Simulation summary

LaRbS₂ (R3̄m, rhombohedral); r2SCAN meta-GGA; r2SCAN electronic dielectric constant 4.30